First-principles data

## LiAuCl2 (space group R-3m)
r2SCAN meta-GGA results
calculated E_g: 1.29 eV